DFT results

| compound | symmetry | system | functional | remark | result |
|---|---|---|---|---|---|
| the gas-phase reaction Si(CH3)3(N(CH3)2) + Si(NH2)4 → Si(CH3)3(NHSi(NH2)3) + HN(CH3)2 | - | second reactant: a molecular model of an amino group; surface modeled: silicon nitride | PBE0-D3(BJ)//ωB97X-D3(BJ) | not checked against measurements | ΔH‡(298 K) relative to separated reactants on the singlet surface 117.3 kJ mol⁻¹ |
| reaction Ru(EtCp)2* → Ru(cyclo[C(CH2CH2)CHCHCHCH])(EtCp)* + H* on Ru(10-11) | - | - | optB88-vdW//rev-vdW-DF2 | the same calculation in rev-vdW-DF2 missed its lab check | activation energy (E_a) relative to the adsorbed reactant state 0.86 eV; E_a,app (from the gas-phase reactant) -0.74 eV |
| TiBr4* → TiBr3* + Br* on the Al-terminated Al3Ti(110) surface | - | - | r²SCAN+rVV10//rev-vdW-DF2 | this method puts whole depositions too far uphill; may include the slab's own magnetism; the program warned about an electronic state | reaction energy at infinite separation of the adsorbed species 0.13 eV |
| single Fe atom on freestanding 1H-WSe2 monolayer with two adjacent Se vacancies in the top Se layer | - | transition-state structure for through-plane migration across the sheet | r²SCAN+rVV10 | - | E_def(sheet) 4.33 eV |
| fluorine incorporated in place of oxygen in a low-density amorphous InGaZnO4 network (mass density 5.24 g/cm³) | - | O site, d(Ga–O) = 1.81, 1.86 Å and d(Zn–O) = 2.00 Å in the defect-free cell | DD-PBE0 | a learned potential made the glass; not checked against measurements; one site in one model | O vacancy filling energy relative to ½F2 (q = 0 empty, q = +1 filled, E_F at the CBM, negative if exothermic) -4.01 eV; O vacancy filling energy relative to ½F2 (q = +2 empty, q = +1 filled, E_F at the CBM, negative if exothermic) -6.20 eV |
| layered hexagonal (held flat) AlN with Hf on 4.17% of the cation sites and C on 4.17% of the anion sites | - | stress-free, one quasi-random Al46Hf2C2N46 cell | HSE06 on r²SCAN+rVV10 geometries | not checked against measurements | valence band edge relative to the wurtzite VBM, with levels aligned at the anions 0.83 eV; lowest unoccupied level relative to that of the wurtzite phase, aligned at the anions 0.46 eV |
| cubic trimolybdenum silicide (Mo3Si) | Pm-3n | copper replacing molybdenum | r²SCAN + defect scattering theory | not checked against measurements | specific residual resistivity (dilute limit) 24.9 μΩ cm per at.% |
| gas-phase silylation Rh(acac)(cod) + SiH4 → Rh(SiH3)(cod) + Hacac | - | Hacac: acetylacetone (enol), acac: acetylacetonate, cod: 1,5-cyclooctadiene | PW6B95-D3(BJ)//ωB97X-D3(BJ) | not checked against measurements | TS enthalpy at 298 K relative to separated reactants (singlet pathway, step 2 of 2) 104.6 kJ mol⁻¹ |
| cubic yttrium oxide | - | niobium replacing yttrium, site 8a, first coordination shell 6 × O, average site–O distance 2.28 Å | DFT-r2SCAN | the spin is unsure | Nb local moment for q = -1 (PAW sphere) 1.97 μB |
| polar orthorhombic (Pca21) ZrO2 with Sc on 3.12% of the cation sites and Nb on 3.12% of the cation sites | - | mechanically free, single Zr30ScNbO64 SQS, monodomain, long axis as 1, polarization as 3, sign of P taken from the fluorite reference | DFT-r2SCAN | not checked against measurements | piezoelectric tensor element e33 -1.51 C/m2; piezoelectric tensor element e31 -2.14 C/m2; piezoelectric tensor element e32 -1.97 C/m2; piezoelectric tensor element e15 -0.34 C/m2; piezoelectric tensor element e24 0.75 C/m2 |
| CF2/fluorinated w-ZnO(10-10) (11.9 F nm⁻²) | - | 0.75 intact molecules per nm² | r²SCAN+rVV10 | not checked against measurements; the surface is metastable, as it has a lower form; at best metastable, as a reacted form is lower in r2SCAN+rVV10; a bond of the surface opens | E_ads (negative for stable adsorption) -2.00 eV |
| gas-phase dissociative ionization e⁻ + TiCpBr2 → TiCpBr⁺ + Br + 2 e⁻ | - | - | r²SCAN-D4//ωB97X-D3(BJ) | not checked against measurements | E_th (thermochemical, 0 K) 10.68 eV |
| cubic boron nitride (BN) | F-43m | silicon replacing boron, 1E20 defects/cc, defect charge +1, free-carrier scattering off | HSE06 (partly with r²SCAN force constants) + T-matrix and Boltzmann transport | the same calculation in r2SCAN missed its lab check on dopants that give free carriers | κ_L (300 K, defect mass perturbation only) 576 W/(m K) |
| aluminum-doped tetragonal Hf0.5Zr0.5O2 (space group P42/nmc) with Al on 6.25% of its cation sites and compensating vacancies on 1.56% of its O sites | - | polar-phase (001) in-plane lattice, ε_∥ = -3%, this phase in its lowest-energy epitaxial orientation, single quasirandom Hf15Zr15Al2O63 supercell | r²SCAN+rVV10 | the tetragonal cell is distorted, and is tetragonal only on average | density ρ 8.161 g/cm³; effective IR-active phonon frequency 257 cm-1 |
| a-In–Ga–Zn–O with cation ratio In:Ga:Zn = 2:1:2 | - | O atom (neighbours In at 2.14 Å (which has 5 O), In at 2.15 Å (6 O), In at 2.18 Å (6 O), Ga at 2.28 Å (5 O)), sample 4, generated by quenching, no defect introduced, smeared by 1 eV, energy axis anchored to the peak position measured for ZnO | LAK with a full core hole on r²SCAN geometries | such values missed their lab check; a learned potential made the glass | rising-edge energy at 0.25 Mb in the O K-edge absorption spectrum 531.72 eV; absorption-weighted mean photon energy ⟨E⟩ at the O K edge from 528 to 548 eV 538.02 eV; photon energy of the 1st of 4 absorption maxima at the oxygen K edge 533.2 eV; absorption peak position E_peak at the O K edge (peak 2 of 4) 535.9 eV; O K-edge absorption peak energy (3rd of 4 peaks) 539.5 eV; energy of the 4th of 4 peaks in the oxygen K-edge X-ray absorption spectrum 546.1 eV |
| Co(0001) with adsorbed PH3 | - | - | rev-vdW-DF2 | this method missed its lab check; some starts fell apart, so it may be short-lived | adsorption energy (negative values indicate binding) -1.33 eV |
| reaction IrFCl3⁺(g) → IrFCl2⁺(g) + Cl(g) | - | - | ωB97M-V//ωB97X-D3(BJ) | not checked against measurements; a ground state's spin is unsure | dissociation energy at 0 K 2.17 eV |
| cubic scandium trialuminide (Al3Sc) | Pm-3m | freestanding (111) thin film (t = 0.71 nm), slab of 3 atomic layers, ordered H adlayer (3.5 atoms/nm²) on the top surface | DFT-r2SCAN | - | vertical distance of hydrogen above the slab's uppermost atom 0.90 Å; d_min(H_ads–Al) 1.88 Å; d_min(H_ads–Sc) 2.03 Å |
| β-silicon nitride | - | rhenium replacing silicon, lowest formation energy configuration for each q | DFT-r2SCAN | not checked against measurements | E(+1/0) - E_VBM 1.71 eV; pressure coefficient of ε(+1/0) − E_V 4 meV/GPa; pressure derivative of the (+1/0) level depth below the conduction-band minimum 11 meV/GPa |
| gaseous Mo(CO)(PH3) | - | name: carbonyl(phosphine)molybdenum | r²SCAN-D4//ωB97X-D3(BJ) | not checked against measurements | E(neutral) − E(anion) at the rearranged anion geometry 2.03 eV |
| Al–Cl scission on Al/Co-terminated CoAl(110) (*Al(CH3CH(CH2)CH3)Cl → *Al(CH3CH(CH2)CH3) + *Cl) | - | - | optB88-vdW//rev-vdW-DF2 | the same calculation in rev-vdW-DF2 missed its lab check | activation energy (E_a) relative to the adsorbed reactant state 0.19 eV |
| indium at the coincidence-lattice interface of copper (111) with the tantalum-terminated (0001) face of WC-type TaN | - | lowest-energy interstitial position, area per solute 0.66 nm², commensurate at 4:3 surface cells, twist angle of 30°, in-plane strains of -0.6% and -0.6% in TaN | DFT-r2SCAN | not checked against measurements; an idealized interface, with no sites tried inside the TaN | energy of the segregated solute minus that of the solute on a substitutional site in bulk Cu 1.22 eV |
| a-In–Ga–Zn–O with cation ratio In:Ga:Zn = 1:1:2 | - | Ga atom (neighbours O at 1.83, 1.85, 1.86 and 1.94 Å; nearest metal Zn at 2.87 Å; 4.58 Å from the defect) at an O vacancy (charge +1; the missing O was bonded to 1 In, 1 Ga and 2 Zn; nearest metals Zn at 1.8 Å, Ga at 1.9 Å, In at 2.2 Å, Zn at 2.4 Å and In at 3.4 Å) | HSE06 on r²SCAN geometries | a learned potential made the glass; it may ionize in a larger cell; this form is never the stable one in HSE06 | s-projected atomic spin population (PAW sphere) 0.005 electrons; p-orbital spin population in the atom's PAW sphere 0.004 electrons; atomic d spin population ρ_d within the PAW radius 0.000 electrons |
| clean MgO(100) | - | reaction Mg* + MoF6(g) → [1 Mo in Mg's place, with 4 F adsorbed]* + MgF2(g) at a top Mg atom (originally bonded to 5 O), 1.41 nm² supercell | RPBE//r²SCAN+rVV10 | not checked against measurements | reaction energy for the conversion step -2.24 eV |